First-principles data

Compound & Symmetry & System & Method & Remark & Result \\
\hline
BeZnS$_{2}$ & Pmn2$_{1}$, No. 31 & - & GLLB-SC & doubtful & hole mass (harmonic mean over directions) 0.584 m_e \\
AgScGeS$_{4}$ & I-4, No. 82 & - & PBEsol & without LO-TO splitting & highest zone-center phonon frequency 372 cm⁻¹ \\
In$_{3}$Al$_{2}$As$_{2}$Bi$_{3}$ & Imm2, No. 44 & - & PBEsol & - & formation energy -0.01 eV per atom \\
Cs3RbK2Au3Cl3 & Cm & - & HSE06 & - & theoretical band gap 3.28 eV \\
RbK3Cu4O4 & Imm2, no. 44 & - & r2SCAN+D4 & doubtful & hole mass (harmonic mean over directions) 0.746 m_e \\
Ni$_{4}$NbWAl$_{6}$ & C2/m, No. 12 & - & HSE06 & - & density of states within about 0.4 eV of the Fermi level 0.361 states/eV per atom; shear modulus (Hill average) 81.15 GPa; Young's modulus (Hill average) 209.4 GPa; Poisson's ratio (Hill average) 0.290; longitudinal speed of sound in a polycrystal 6.268 km/s; transverse speed of sound in a polycrystal 3.408 km/s \\
Hf2V2C3N & Pmmm & - & r2SCAN+SOC & doubtful: it includes the strain energy of another functional's geometry & formation energy -0.89 eV per atom \\
NaIn$_{3}$P$_{2}$S$_{2}$ & P-4m2, No. 115 & - & PBEsol & - & lowest optical phonon at the zone centre (negative if imaginary) 46.53 cm⁻¹ \\
ordered TiS0.5Se0.5Te & P3m1, trigonal & -1.2% isotropic strain within the (0001) plane & r2SCAN+rVV10 & - & lattice constant a 3.573 Å; lattice constant c 12.94 Å; density 5.364 g/cm³; mean distance to the nearest neighbour 2.566 Å; shortest distance from S to its first shell of neighbours 2.399 Å; longest distance from S to its first shell of neighbours 2.399 Å \\
SnGeSi & Cm, No. 8 & - & PET-MAD-S 1.6 (machine-learned potential) & - & volume 25.5 Å³ per atom \\
Ni$_{3}$SbSn$_{2}$ & P6/mmm, No. 191 & - & r2SCAN & - & density of states within about 0.2 eV of the Fermi level 0.647 states/eV per atom; Drude plasma energy (mean over directions) 5.227 eV; Drude plasma energy (in the basal plane) 4.602 eV; Drude plasma energy (along c) 6.293 eV; resistivity times mean free path, ρλ (mean over directions) 10.20 10⁻¹⁶ Ω m²; resistivity times mean free path, ρλ (in the basal plane) 11.40 10⁻¹⁶ Ω m² \\
beta-NiMn & - & - & WC & - & net magnetic moment 2.19 μB per atom \\
LaCuSi$_{3}$ & I4mm, No. 107 & - & HSE06 & - & density of states within about 0.2 eV of the Fermi level 0.320 states/eV per atom \\
CsLiCdTe$_{2}$ & I-4m2, No. 119 & - & PBEsol+D3(BJ) & - & formation energy -0.93 eV per atom \\
MoCo4Al3 & P4/mmm & - & SevenNet-0 (machine-learned potential) & - & shear modulus (Hill average) 50.43 GPa; Young's modulus (Hill average) 139.5 GPa; elastic constant C11 286.3 GPa; elastic constant C12 125.9 GPa; elastic constant C13 182.8 GPa; elastic constant C33 232.7 GPa \\
CdHg$_{3}$Te$_{2}$Se$_{2}$ & C2, No. 5 & - & PBEsol & - & shear modulus (Hill average) 14.26 GPa; Young's modulus (Hill average) 38.79 GPa; highest zone-centre vibration of the computed cell 178.6 cm⁻¹; energy of mixing from CdHg3Se4 and CdHg3Te4 in the I-42m structure 5.353 meV/atom; Poisson's ratio (Hill average) 0.360; longitudinal speed of sound in a polycrystal 2.959 km/s \\